- clean c-TaN(100) substrate, distorted, after CF<sub>4</sub> adsorption, undissociated, 0.65 molecules/nm²: r2SCAN+rVV10 (remark: the program warned about an electronic state; the thin slab distorts; the surface is metastable, as it has a lower form; at best metastable, as a reacted form is lower in r2SCAN+rVV10) shortest bond from adsorbate F to surface Ta 2.71 Å, largest change in C-F bond length on adsorption 0.020 Å